## complex of a 4-fold coordinated vacancy with neighboring Sc and Al atoms in polar HfO₂ under Δμ(O) = −2 eV conditions
r2SCAN (Freysoldt) results
thermal ionization energy of the first trapped electron: 1.33 eV
relaxation energy of the first added electron: 1.10 eV
effective Hubbard U of the defect: 0.409 eV
E_binding: 1.71 eV